Relaxed structures from a DFT study of the aqueous equilibrium [Au(C2H8N2)(H2O)2]³⁺ + C2H8N2 ⇌ [Au(C2H8N2)2]³⁺ + 2 H2O; ligand, in any protonation state: ethylenediamine

They can include metastable forms and fragments. Learned potentials proposed many of the starting structures.

A dissolved species (1 Au, 4 C, 16 H and 4 N atoms, charge +3, singlet), relaxed in B3LYP-D4 in a continuum of water:
25
pbc="F F F"
Au 0.002 0 0.004
N -1.762 0.591 0.895
C -2.019 2.031 0.578
C -0.697 2.76 0.672
N 0.283 2.033 -0.195
H -1.65 0.452 1.91
H -2.546 -0.004 0.596
H -2.428 2.077 -0.44
H -2.758 2.431 1.286
H -0.306 2.745 1.698
H -0.779 3.801 0.33
H 1.25 2.297 0.033
H 0.136 2.263 -1.188
N 1.775 -0.59 -0.868
C 1.702 -2.047 -1.206
C 1.005 -2.745 -0.06
N -0.29 -2.034 0.181
H 1.986 -0.024 -1.7
H 2.524 -0.409 -0.184
H 2.719 -2.433 -1.363
H 1.128 -2.142 -2.137
H 0.801 -3.801 -0.286
H 1.595 -2.679 0.864
H -0.681 -2.272 1.102
H -0.993 -2.302 -0.521

A dissolved species (1 Au, 4 C, 18 H, 4 N and 1 O atoms, charge +3, singlet), relaxed in B3LYP-D4 in a continuum of water:
28
pbc="F F F"
Au 0.602 0.375 0.285
N 1.685 -0.508 -1.234
C 2.546 -1.589 -0.66
C 3.101 -1.087 0.655
N 1.947 -0.621 1.486
H 1.067 -0.878 -1.967
H 2.261 0.225 -1.669
H 3.345 -1.835 -1.372
H 1.91 -2.473 -0.51
H 3.765 -0.225 0.502
H 3.645 -1.873 1.195
H 2.26 -0.022 2.26
H 1.452 -1.419 1.907
N -3.042 0.832 0.865
C -2.702 -0.052 -0.287
C -1.958 0.667 -1.398
N -0.711 1.368 -0.969
H -3.65 0.338 1.532
H -3.541 1.683 0.572
H -3.637 -0.451 -0.701
H -2.118 -0.892 0.116
H -2.6 1.426 -1.872
H -1.682 -0.077 -2.155
H -0.194 1.651 -1.811
H -0.939 2.246 -0.484
O -0.43 1.252 1.743
H -0.216 0.837 2.595
H -2.165 1.106 1.378

A dissolved species (1 Au, 4 C, 16 H and 4 N atoms, charge +3, singlet), relaxed in B3LYP-D4 in a continuum of water:
25
pbc="F F F"
Au 0 0 0
N 1.677 -1.17 0.27
C 2.904 -0.346 0.029
C 2.628 0.545 -1.162
N 1.351 1.278 -0.893
H 1.688 -1.591 1.208
H 1.615 -1.945 -0.405
H 3.086 0.247 0.936
H 3.758 -1.013 -0.147
H 3.436 1.272 -1.324
H 2.483 -0.047 -2.076
H 1.506 2.059 -0.239
H 0.964 1.683 -1.755
N -1.351 -1.279 0.892
C -2.629 -0.545 1.161
C -2.903 0.346 -0.029
N -1.677 1.17 -0.269
H -0.964 -1.683 1.754
H -1.506 -2.059 0.238
H -2.483 0.047 2.075
H -3.436 -1.272 1.323
H -3.085 -0.246 -0.936
H -3.758 1.013 0.148
H -1.615 1.945 0.406
H -1.688 1.591 -1.207

A dissolved species with 12 outer waters (1 Au, 4 C, 40 H, 4 N and 12 O atoms, charge +3, singlet), relaxed in B3LYP-D4 in a continuum of water:
61
pbc="F F F"
Au 0.408 -0.123 -0.193
N -1.209 0.296 1.014
C -1.413 1.768 1.078
C -0.047 2.414 1.184
N 0.796 1.881 0.078
H -0.971 -0.088 1.953
H -2.062 -0.211 0.704
H -1.925 2.083 0.158
H -2.048 2.013 1.942
H 0.435 2.153 2.136
H -0.106 3.509 1.103
H 1.808 2.056 0.255
H 0.538 2.322 -0.827
N 2.063 -0.545 -1.338
C 1.877 -1.85 -2.028
C 1.198 -2.796 -1.058
N -0.016 -2.11 -0.535
H 2.259 0.231 -2.012
H 2.864 -0.587 -0.669
H 2.855 -2.234 -2.353
H 1.249 -1.682 -2.914
H 0.905 -3.738 -1.544
H 1.854 -3.022 -0.207
H -0.396 -2.566 0.318
H -0.782 -2.11 -1.237
O -5.851 -1.424 1.442
H -6.175 -0.514 1.543
H -6.52 -1.859 0.89
O -2.601 -0.436 5.372
H -3.425 -0.922 5.208
H -2.864 0.498 5.356
O 3.581 2.276 0.575
H 3.846 2.856 1.305
H 3.984 2.664 -0.239
O -1.414 -3.03 1.786
H -1.442 -3.917 2.174
H -1.138 -2.416 2.511
O -0.02 2.617 -2.55
H -0.504 1.81 -2.864
H -0.456 3.378 -2.961
O -1.072 0.292 -3.461
H -1.575 -0.382 -2.944
H -0.308 -0.189 -3.815
O 2.527 1.63 -3.086
H 1.68 2.112 -2.956
H 3.217 2.2 -2.686
O -0.705 -1.032 3.501
H -1.369 -0.81 4.201
H 0.159 -1.035 3.939
O 4.213 -0.398 0.544
H 3.995 -0.807 1.395
H 4.051 0.567 0.673
O -3.303 -1.552 0.392
H -2.804 -2.209 0.928
H -4.217 -1.513 0.758
O 4.543 3.176 -1.833
H 4.513 4.133 -1.998
H 5.449 2.911 -2.059
O -2.393 -1.71 -2.125
H -2.875 -1.664 -1.259
H -2.861 -2.363 -2.665
